First-principles data

Formula; Symmetry; Case; Method; Remark; Result
cubic C; Fd3̄m; substitutional Al neighboring substitutional Mg, charge +1, spin 1, about C3v symmetry, nucleus: C with 4 C at 1.51 to 1.55 Å, 1.51 Å from the atom with the most spin, mean of 6 alike; hybrid DFT (HSE06); -; "isotropic HFCC for ¹³C -5.20 MHz; dipolar ¹³C hyperfine coupling constant T (A∥ = a_iso + 2T) 1.48 MHz; atomic spin population (Voronoi partitioning) 0.011 electrons; local s-channel spin population (PAW-sphere projection) -0.001 electrons; site-projected net spin of p character (PAW sphere) 0.002 electrons"
4H-SiC; P63mc; Pd on Si's site, 4H polytype, charge -1, spin 3/2, on the hexagonal site of Si, about C3v symmetry, nucleus: C with 3 Si at 1.83 to 1.84 Å and 1 Pd at 2.09 Å, 2.09 Å from the atom with the most spin; r2SCAN on HSE06 geometries; in a test radical the isotropic part was over 25% off the all-electron value; "isotropic HFCC for ¹³C 21.8 MHz; dipolar ¹³C hyperfine coupling constant T (A∥ = a_iso + 2T) 8.09 MHz"